compound, symmetry, system, functional, remark, result
gas-phase reaction Zr(NMe2)3(NEt2) → Zr(NHEt)(NMe2)3 + C2H4, -, -, PBE0-D3(BJ), not checked against measurements, "enthalpy of activation at 298 K (one step) 263.7 kJ/mol; ΔS‡ (298 K, 1 bar), one step -4 J/(mol K)"
(31-44) TB in hcp-Hf, -, -, r2SCAN meta-GGA, -, nearest-neighbor Hf-Hf distance (shortest) 2.80 angstrom
"H-transfer step from adsorbed CHCHCCH to the Ru(10-11) surface, CHCHCCH* → CHCCHC* + H*", -, -, RPBE//rev-vdW-DF2, -, activation energy from the adsorbed reactant 0.52 eV
Si–C bond hydrolysis of the low-k SiCOH model cluster Si(CH3)3-CH3 in liquid water, -, "3 further explicit waters, in pure water, an alternative to the lowest path found, direct path with no adduct", ωB97M-V/SMD//B3LYP-D4, this method missed its lab check, Gibbs free energy of activation ΔG‡ at 25 °C for the greatest climb from the reactants or any previously reached minimum 232.4 kJ/mol
splitting of adsorbed H2 into 2 adsorbed hydrogen atoms on the iridium (111) surface bearing 3.1 acetylacetonate groups per square nanometer, -, "1.61 nm² cell, acac: acetylacetonate", rev-vdW-DF2, "this method missed its lab check on clean surfaces' barriers; an adsorbed state may be short-lived; only a state on top of the layer, and a chemisorbed one may have been missed; it may split as it lands; the layer has a lower arrangement that the search missed; the search may have missed a lower arrangement of the layer; no saddle, as the path falls straight to the products; the top lies below the separated reactants or products", "maximum energy along the proposed reaction path, relative to the adsorbed reactant -0.09 eV"
a-Si3N4 with 4.3 NH2/nm² and 4.3 NH/nm², -, "inhibitor layer of CF3COOH (bound by CF3COOH + NH2* → C2O2F3* + NH3), 1.16 nm² cell, 0.9 molecules per nm²", r²SCAN+rVV10, one patch of a glass that a learned potential made; the slab has a lower form, mean O-Si bond length to the surface 1.74 angstrom; mean q_B of the largest adsorbed fragment of each molecule -0.91 e; change in the cell's dipole moment from the uninhibited surface (positive if its positive end points outward) -0.39 e Å
adsorbed SiH2Br2 on Si-terminated TaSi2(10-12), -, -, rev-vdW-DF2, "this method missed its lab check on binding energies; some starts fell apart, so it may be short-lived", "adsorption Gibbs free energy ΔG_ads(T, p) at T = 200 °C and p = 10 Pa, harmonic approximation 0.28 eV; adsorption Gibbs free energy ΔG_ads(T, p) at T = 300 °C and p = 10 Pa, harmonic approximation 0.54 eV; adsorption Gibbs free energy ΔG_ads(T, p) at T = 400 °C and p = 10 Pa, harmonic approximation 0.80 eV"
"second intermediate in the aqueous cleavage of the Si-N bond of SiF-NH at a corner of the cage Si4(NH)6, whose other corners bear H (a cluster model of silicon nitride) by water (helped by H3PO4)", -, "3 further explicit waters, etchant at 1 mol/L, associative path; at this point: adduct", B3LYP-D4/C-PCM, -, Si(central)–N(leaving) bond length 1.742 angstrom; new-bond length d(Si–O) 1.674 angstrom; ∠(new ligand–central atom–leaving group) 123 deg
α-quartz silicon(IV) oxide, -, "H_i-Ga_Si, net spin 1 μB at charge -1 and 0 μB at charge -2, in a metastable form at charge -1", HISS, one charge is never the lowest (negative U); the pair isn't bound at some charges; one vibration describes it poorly; such values missed their lab check, "Huang–Rhys factor S for relaxation in charge state -1 from the geometry of charge state -2 73; effective harmonic phonon energy of the q = -1 potential energy curve in the -1/-2 configuration coordinate diagram 34 meV; Huang–Rhys factor S for relaxation in charge state -2 from the geometry of charge state -1 42; effective harmonic phonon energy of the q = -2 potential energy curve in the -1/-2 configuration coordinate diagram 60 meV; spectral width of the emission at T = 0 K (h⁺ capture, initial q = -2) 0.73 eV"
amorphous HfO2 between Ti3AlC(001) electrodes, -, O atom (bonded to 2 Hf at 2.00 to 2.03 Å and 1 Ti at 2.00 Å; 2.8 Å from the defect's centre; 2.0 Å into the amorphous HfO2 from the electrode's outer plane) at an O vacancy (1.8 Å into the amorphous HfO2 from the electrode's outer plane) in a stack, PBEsol ΔSCF on r²SCAN geometries, atoms' shifts narrowly missed their lab check; one small model of the interface; the stack's own moments are left out, O 1s core-level shift relative to the same atom in the defect-free structure 0.00 eV; initial-state component of the O 1s CLS vs. the same atom in the defect-free cell 0.06 eV; core-hole screening contribution to the O 1s shift with respect to the same atom in the absence of the defect -0.06 eV
InGaZnO4, P2/m, "Mg on Zn's site next to interstitial F, Ga and Zn ordered in rows, charge 0, spin 1/2, about C1 symmetry, nucleus: Zn with 5 O at 1.96 to 2.08 Å, 2.08 Å from the atom with the most spin", HSE06 hybrid DFT, "a lower, rearranged state exists; the isotropic part lacks core polarization", ⁶⁷Zn A-tensor principal value closest to zero -22.0 MHz; principal component of A(⁶⁷Zn) with the second-largest absolute value -25.0 MHz; largest-magnitude principal value of the ⁶⁷Zn hyperfine tensor -26.9 MHz
gas-phase dissociation Se(NMe2)⁺ → Se + NMe2⁺, -, -, ωB97M-V//ωB97X-D3(BJ), "not checked against measurements; a ground state's spin is unsure; the ion is taken intact, though it has a lower isomer", D(0 K) 3.52 eV
silicon-rich amorphous SiN:H containing 13 at.% hydrogen (modeled as Si52N56H16), -, "reaction Si-N + H2 → Si-H + H-N of one molecule with one Si-N bond, at one 1.79 Å bond picked for a low product, with the attacked Si bonded to 3 N and 1 Si, and the leaving N to 3 Si at angles of 111° and 128° to the bond", r²SCAN+rVV10, this method missed its lab check on reaction energies; the glass is a bond-switching model, "Δ_rE relative to the infinitely separated molecule and glass, negative if exoergic -0.72 eV"
"La,Gd-codoped m-HfO2 (P21/c), 6.25% La and 6.25% Gd per cation site, compensating V_O on 3.12% of O sites", -, "stress-free, one quasi-random Hf28La2Gd2O62 cell", HSE06 on r²SCAN+rVV10 geometries, not checked against measurements; 4f levels left out, "energy of the highest filled state with respect to the polar Pca2_1 phase's, with the anions as the alignment reference 0.01 eV; conduction band edge relative to that of the polar Pca21 phase, with levels aligned at the anions -0.47 eV"
amorphous GaZnO_x (Ga/Zn = 1/5), -, "O atom (bonded to 1 Ga and 3 Zn; 3.20 Å from the defect) at interstitial H (charge -1; as H on metal; nearest metals Zn at 1.6 Å, Zn at 1.8 Å, Zn at 2.6 Å, Ga at 2.9 Å and Zn at 3.2 Å)", r2SCAN meta-GGA, such values missed their lab check; a learned potential made the glass; usually not the lowest form at this charge, C_Q(¹⁷O) 2.59 MHz; electric field gradient asymmetry parameter 0.60
hafnium zirconate, Pc, "point defect Ti_Hf, an ordered alloy, in its lowest form at each charge", r2SCAN meta-GGA, not checked against measurements, "charge-state -2 relaxation volume, Fermi level pinned to the valence band edge 3.2 Å3; defect relaxation volume in charge state -2 at E_F = E_CBM -1.0 Å3"
amorphous In-Ga-Zn oxide (In:Ga:Zn = 4:1:1), -, "O atom (bonded to 3 In and 1 Zn; 3.87 Å from the defect) at interstitial H (charge -1; as H on metal; nearest metals In at 1.8 Å, In at 2.0 Å, In at 2.4 Å, In at 3.2 Å and In at 3.6 Å)", r2SCAN meta-GGA, such values missed their lab check; a learned potential made the glass; the structure isn't a minimum in HSE06; usually not the lowest form at this charge; includes a lasting rearrangement of the glass, C_Q(¹⁷O) 2.33 MHz; electric field gradient asymmetry parameter 0.56
the reaction TiI4(g) + 10/3 SiH3CH3(g) → TiSi2(s) + 4/3 SiI3CH3(g) + 4 H2(g) + 2 CH4(g), -, -, RPBE//rev-vdW-DF2, "this method missed its lab check, putting depositions too far uphill", reaction energy (electronic) -0.39 eV; Gibbs free energy of reaction at 200 °C and 1 bar partial pressure of each gas -1.68 eV; Gibbs free energy of reaction at 300 °C and 1 bar partial pressure of each gas -1.94 eV; Gibbs free energy of reaction at 400 °C and 1 bar partial pressure of each gas -2.21 eV
reaction B(CF3)Cl2(g) → B(CF3)Cl(g) + Cl(g), -, -, CCSD(T)//ωB97X-D3(BJ), not checked against measurements, bond dissociation energy at 0 K 5.21 eV
uncovered (0001) face of cobalt, -, "C atom (bonded to H, O and C, and to Co of the surface) of intact adsorbed MeCHO, coverage 1.19 per nm²", r²SCAN ΔSCF on r²SCAN+rVV10 geometries, not checked against measurements, "core-level C 1s binding-energy shift (relative to C bonded to H, O and C in gaseous MeCHO, after adding the adsorbate-free surface's work function) -4.35 eV; initial-state part of the C 1s shift (relative to C bonded to H, O and C in gaseous MeCHO, after adding the adsorbate-free surface's work function) 0.46 eV; final-state (screening) part of the C 1s shift (relative to C bonded to H, O and C in gaseous MeCHO, after adding the adsorbate-free surface's work function) -4.81 eV"
gas-phase reaction e + WH2F2 → WHF2 + H⁺ + 2e, -, -, PBE0-D3(BJ)//ωB97X-D3(BJ), not checked against measurements; a ground state's spin is unsure, thermochemical threshold at 0 K 16.51 eV
"amorphous mixed oxide of indium, gallium and zinc in the atomic proportions 5:1:3", -, "Zn atom (bonded to 4 O at 1.92 to 2.13 Å), defect-free, quenched sample 2", LAK on r²SCAN geometries, such values missed their lab check; a learned potential made the glass, ⁶⁷Zn quadrupolar coupling constant C_Q 22.4 MHz
monoclinic gallium sesquioxide, -, "point defect Mn_Ga, charge +1, spin 3/2, on the Ga site with 6 O at a mean 2.00 Å, about Cs symmetry, nucleus: O with 2 Ga at 1.87 Å and 1 Mn at 1.89 Å, 1.89 Å from the atom with the most spin", r²SCAN on HSE06 geometries, -, ¹⁷O C_Q 6.68 MHz; atomic spin population (Voronoi partitioning) 0.041 electrons
Ru at the Σ3 (111)[1-10] symmetric tilt grain boundary (coherent twin) in fcc Cu, -, "substituting for Cu, 6.02 solute atoms per nm²", LAK + Landauer transport, the same calculation in r2SCAN missed its lab check on pure metals' clean boundaries; the solute hardly binds there; the solute's site lies off the boundary plane; may not be converged, segregation-induced change in GB specific resistance 0.679 fΩ m²; resistance-area product 0.705 fΩ m²; average reflection probability R 44.0 %; conductance per area from the Landauer formula 0.6244 ×10¹⁵ S/m²
gas-phase reaction Hf(OMe)3(OtBu) → Hf(OH)(OMe)3 + Me2C=CH2, -, -, transition-state theory on ωB97M(2)//PBE0-D3(BJ), not checked against measurements, "log10 of the first-order rate coefficient at the high-pressure limit, in s⁻¹, at 200 °C -14.9; log10 of the first-order rate coefficient at the high-pressure limit, in s⁻¹, at 300 °C -9.8; log10 of the first-order rate coefficient at the high-pressure limit, in s⁻¹, at 400 °C -6.3"
tetraberyllium boride, P4/nmm, r2SCAN structure, r²SCAN + Boltzmann transport with a constant relaxation time, this method missed its lab check on Hall coefficients for a constant mean free path; so anisotropic that a polycrystal's value can lie far from the mean, ordinary Hall coefficient for B ∥ a and ω_cτ ≪ 1 at 295 K (R_H < 0 for electrons) 0.567 ×10⁻¹⁰ m³/C; ordinary Hall resistivity per unit field ρ_H/B at 295 K for weak B along c (negative for electron-like conduction) -1.05 ×10⁻¹⁰ m³/C; direction-averaged initial slope dρ_H/dB of the ordinary Hall resistivity at 295 K (negative if electron-like) 0.026 ×10⁻¹⁰ m³/C
clean (110) facet of Mo, -, "Mo(C6H6)2 adsorbed, 1.12 nm² cell", optB88-vdW//r²SCAN+rVV10, not checked against measurements; a structure isn't fully relaxed; crowded by its periodic images; the adsorbed molecule has a nearly broken bond, E_ads of the molecule (negative = bound) -3.71 eV
gaseous W(CO)4(NH3), -, name: amminetetracarbonyltungsten, ωB97X-D3(BJ), -, W partial atomic charge (Hirshfeld) 0.13 e; min. signed Hirshfeld charge on one CO ligand -0.16 e; highest sum of the C and O Hirshfeld charges within one carbonyl ligand -0.07 e; Hirshfeld charge of the ammine ligand 0.30 e
amorphous In-Ga-Zn oxide (In:Ga:Zn = 10:1:1), -, "O atom (bonded to 2 In and 2 Ga; 3.06 Å from the defect) at interstitial H (charge -1; as a hydroxyl; nearest metals In at 2.6 Å, Ga at 2.6 Å, Ga at 2.8 Å, In at 2.8 Å and In at 3.1 Å)", HSE06 on r²SCAN geometries, "such values missed their lab check; a learned potential made the glass; it may ionize in a larger cell; metals trap two of the electrons, and in HSE06 such forms are almost never as stable as charge +1; includes a lasting rearrangement of the glass", C_Q(¹⁷O) -2.22 MHz
gas-phase ion-pair formation e⁻ + Nb(NtBu)H → Nb(NtBu)⁺ + H⁻ + e⁻, -, -, B2GP-PLYP-D3(BJ)//ωB97X-D3(BJ), not checked against measurements, thermochemical threshold at 0 K 8.69 eV
m-hafnium(IV) oxide, -, "V_O-C_O, charge -1, spin 1/2, on the O site with 4 Hf at a mean 2.20 Å and the O site with 3 Hf at a mean 2.08 Å, about C1 symmetry, nucleus: Hf with 7 O at 2.05 to 2.26 Å, 3.37 Å from the atom with the most spin", HSE06 hybrid DFT, "hardly checked against measurements for such a metal; the orbital term is left out, and may be large; the isotropic part lacks core polarization", ¹⁷⁷Hf HFC principal value A_ii (lowest in magnitude) 18.6 MHz; ¹⁷⁷Hf principal hyperfine coupling constant (middle by magnitude) 19.2 MHz; largest-magnitude principal value of the ¹⁷⁷Hf hyperfine tensor 20.2 MHz
fcc Cu(111) / fluorite PtAl2(110) junction, -, "listed from the bottom up, matched at 14:3 surface cells, strained by up to 2.4%, each crystal's close-packed rows turned from the last one's by 4°", PBEsol + spin-orbit coupling + Landauer transport, the same calculation in r2SCAN missed its lab check on sharp joins of pure metals; an idealized interface, "resistance-area product 0.475 fΩ m²; electron reflection coefficient R (mean), bottom Cu side incidence 41.2 %; mean electron reflection probability for incidence from the upper PtAl2 21.4 %; conductance per area from the Landauer formula 0.6582 ×10¹⁵ S/m²"